With LDA, we obtain for HfAuIn [P4/nmm] (remark: doubtful: it includes the strain energy of another functional's geometry) a ΔE (vs. F-43m phase) of 84.71 meV per atom.
With GGA-PBEsol, we obtain for tetragonal CuInSn [P42/mmc] (remark: doubtful) a ΔE (vs. F-43m phase) of -1.91 meV per atom.
Calculations on CuGaAl [I4mm] with LDA (remark: doubtful: it includes the strain energy of another functional's geometry) yield a ΔE (vs. F-43m phase) of 129.1 meV per atom.
Calculations on hexagonal TiPtSi [P-62m] with HSE (remark: doubtful: it includes the strain energy of another functional's geometry) yield a ΔE (vs. F-43m phase) of 29.37 meV per atom.
With HSE, we obtain for hexagonal TiAuAl [P-6m2] (remark: doubtful: it includes the strain energy of another functional's geometry) a ΔE (vs. F-43m phase) of -15.00 meV per atom.